Simulation summary

Ba1 Ni3 [R-3m], (10-10)-oriented surface, t_film = 11.7 Å
functional: hybrid DFT (HSE06)
remark: doubtful: it includes the strain energy of another functional's geometry
E_surf: 1.2 J m⁻²

Mn1 W4 [I4/m], (100)-oriented surface, t_film = 6.9 Å
functional: hybrid DFT (HSE06)
remark: doubtful: it includes the strain energy of another functional's geometry
E_surf: 3.3 J m⁻²